First-principles data

According to HSE06 on r2SCAN+rVV10 geometries, 2H-WSe2 (P63/mmc) with N on 6.25% of the Se sites (2.0×10²¹ cm⁻³) (bulk layered crystal, periodic array of neutral dopants, at the undoped r2SCAN+rVV10 lattice, no spin-orbit coupling) (remark: not checked against measurements; its carriers are neither clearly free nor bound; the valence band edge is ill-defined) has a calculated mean energy of the impurity band in the gap (above the valence band edge) of 0.24 eV, a calculated bottom of the impurity band in the gap (above the valence band edge) of -0.22 eV, a calculated top of the impurity band in the gap (above the valence band edge) of 1.35 eV, a filling of the impurity band in the gap of 50 %, a share on N of the impurity band in the gap of 10 % and a share on N's neighbors of the impurity band in the gap of 56 %. According to HSE06 on r2SCAN geometries, ZnO (P63mc) with Se on 2.78% of the O sites (1.2×10²¹ cm⁻³) (periodic array of neutral dopants, at the undoped r2SCAN lattice, no spin-orbit coupling) (remark: not checked against measurements; the valence band edge is ill-defined) has a calculated mean energy of the impurity band in the gap (above the valence band edge) of 0.31 eV, a calculated bottom of the impurity band in the gap (above the valence band edge) of 0.18 eV, a calculated top of the impurity band in the gap (above the valence band edge) of 0.45 eV, a filling of the impurity band in the gap of 100 %, a share on Se of the impurity band in the gap of 31 % and a share on Se's neighbors of the impurity band in the gap of 16 %. At the r2SCAN meta-GGA level, β-Ga2O3:B (C2/m) with [B] = 1.6×10²¹ cm⁻³ (4.17% of the Ga sites) (periodic neutral impurity centers of C1h symmetry, 4 O in the first coordination shell, pristine r2SCAN lattice vectors, non-SOC calculation) (remark: not checked against measurements; another form is close in energy, and other methods may prefer it) shows a calculated mean energy of the impurity band in the gap (above the valence band edge) of 0.10 eV, a calculated bottom of the impurity band in the gap (above the valence band edge) of 0.03 eV, a calculated top of the impurity band in the gap (above the valence band edge) of 0.12 eV, a filling of the impurity band in the gap of 100 %, a share on B of the impurity band in the gap of 0.0 % and a share on B's neighbors of the impurity band in the gap of 55 %. At the LAK on r2SCAN geometries level, monoclinic β-Ga2O3 (C2/m) with 1.67% of the Ga atoms replaced by Sb (6.3×10²⁰ cm⁻³) (periodic neutral impurity centers of C1h symmetry, 6 O in the first coordination shell, pristine r2SCAN lattice vectors, non-SOC calculation) (remark: not checked against measurements; another form is close in energy, and other methods may prefer it) shows a calculated mean energy of the impurity band in the gap (above the valence band edge) of 2.40 eV, a calculated bottom of the impurity band in the gap (above the valence band edge) of 2.29 eV, a calculated top of the impurity band in the gap (above the valence band edge) of 2.42 eV, a filling of the impurity band in the gap of 100 %, a share on Sb of the impurity band in the gap of 35 % and a share on Sb's neighbors of the impurity band in the gap of 50 %. According to TASK on r2SCAN geometries, heavily germanium-doped 3C-SiC (F-43m, doping concentration 1.5×10²¹ cm⁻³, 3.12% C-site substitution) (periodic dopants in charge state q = 0, undoped lattice parameters from r2SCAN, w/o SOC) (remark: not checked against measurements; the valence band edge is ill-defined) has a calculated mean energy of the impurity band in the gap (above the valence band edge) of 0.34 eV, a calculated bottom of the impurity band in the gap (above the valence band edge) of 0.16 eV, a calculated top of the impurity band in the gap (above the valence band edge) of 0.53 eV, a filling of the impurity band in the gap of 100 %, a share on Ge of the impurity band in the gap of 25 % and a share on Ge's neighbors of the impurity band in the gap of 16 %. At the LAK on r2SCAN geometries level, Bi-doped 3C-SiC (F-43m, 4.5×10²⁰ cm⁻³, 0.926% of C sites substituted) (periodic dopants in charge state q = 0, undoped lattice parameters from r2SCAN, w/o SOC) (remark: not checked against measurements; the valence band edge is ill-defined) shows a calculated mean energy of the impurity band in the gap (above the valence band edge) of 0.25 eV, a calculated bottom of the impurity band in the gap (above the valence band edge) of 0.18 eV, a calculated top of the impurity band in the gap (above the valence band edge) of 0.35 eV, a filling of the impurity band in the gap of 100 %, a share on Bi of the impurity band in the gap of 25 % and a share on Bi's neighbors of the impurity band in the gap of 13 %. According to HSE06 on r2SCAN geometries, 3C-SiC (F-43m) with Bi on 3.7% of the C sites (1.8×10²¹ cm⁻³) (periodic array of neutral dopants, at the undoped r2SCAN lattice, no spin-orbit coupling) (remark: not checked against measurements; the valence band edge is ill-defined) has a calculated mean energy of the impurity band in the gap (above the valence band edge) of 0.75 eV, a calculated bottom of the impurity band in the gap (above the valence band edge) of 0.28 eV, a calculated top of the impurity band in the gap (above the valence band edge) of 1.06 eV, a filling of the impurity band in the gap of 100 %, a share on Bi of the impurity band in the gap of 31 % and a share on Bi's neighbors of the impurity band in the gap of 16 %. At the TASK on r2SCAN geometries level, Sb-substituted InGaZnO4 (R3m, 11.1% of the In sublattice, 1.4×10²¹ cm⁻³) (crystalline, separate Ga and Zn layers, periodic dopants (q = 0), undoped r2SCAN cell, w/o SOC) (remark: not checked against measurements) shows a calculated mean energy of the impurity band in the gap (above the valence band edge) of 1.75 eV, a calculated bottom of the impurity band in the gap (above the valence band edge) of 1.45 eV, a calculated top of the impurity band in the gap (above the valence band edge) of 1.82 eV, a filling of the impurity band in the gap of 100 %, a share on Sb of the impurity band in the gap of 32 % and a share on Sb's neighbors of the impurity band in the gap of 55 %. According to HSE06 on r2SCAN geometries, crystalline germanium (Fd-3m) with 8.1×10²⁰ cm⁻³ of nitrogen impurities occupying 1.85% of the lattice sites (regularly spaced neutral dopants, constrained to the pristine r2SCAN cell, no SO coupling, CBM assigned to the L point) (remark: not checked against measurements; its carriers are neither clearly free nor bound) has a calculated mean energy of the impurity band in the gap (above the valence band edge) of 0.32 eV, a calculated bottom of the impurity band in the gap (above the valence band edge) of -0.11 eV, a calculated top of the impurity band in the gap (above the valence band edge) of 0.77 eV, a filling of the impurity band in the gap of 51 %, a share on N of the impurity band in the gap of 10 % and a share on N's neighbors of the impurity band in the gap of 31 %. According to TASK on r2SCAN geometries, GaN:Te (P63mc, [Te] = 2.7×10²¹ cm⁻³, 6.25% of N sites) (periodic dopants in charge state q = 0, undoped lattice parameters from r2SCAN, w/o SOC) (remark: not checked against measurements; its carriers are neither clearly free nor bound; the valence band edge is ill-defined) has a calculated mean energy of the impurity band in the gap (above the valence band edge) of 0.62 eV, a calculated bottom of the impurity band in the gap (above the valence band edge) of -0.19 eV, a calculated top of the impurity band in the gap (above the valence band edge) of 1.18 eV, a filling of the impurity band in the gap of 100 %, a share on Te of the impurity band in the gap of 39 % and a share on Te's neighbors of the impurity band in the gap of 15 %. At the r2SCAN meta-GGA level, β-Ga2O3:Sb (C2/m) with [Sb] = 3.2×10²¹ cm⁻³ (8.33% of the Ga sites) (periodic neutral impurity centers of C1h symmetry, 6 O in the first coordination shell, pristine r2SCAN lattice vectors, non-SOC calculation) (remark: not checked against measurements) shows a calculated mean energy of the impurity band in the gap (above the valence band edge) of 2.29 eV, a calculated bottom of the impurity band in the gap (above the valence band edge) of 1.63 eV, a calculated top of the impurity band in the gap (above the valence band edge) of 2.48 eV, a filling of the impurity band in the gap of 100 %, a share on Sb of the impurity band in the gap of 34 % and a share on Sb's neighbors of the impurity band in the gap of 54 %. At the LAK on r2SCAN geometries level, GaAs (F-43m) with 6.25% of the As atoms replaced by O (1.4×10²¹ cm⁻³) (periodic dopants in charge state q = 0, undoped lattice parameters from r2SCAN, w/o SOC) (remark: not checked against measurements; its carriers are neither clearly free nor bound) shows a calculated mean energy of the impurity band in the gap (above the valence band edge) of 1.16 eV, a calculated bottom of the impurity band in the gap (above the valence band edge) of 0.27 eV, a calculated top of the impurity band in the gap (above the valence band edge) of 1.37 eV, a filling of the impurity band in the gap of 50 %, a share on O of the impurity band in the gap of 8 % and a share on O's neighbors of the impurity band in the gap of 37 %.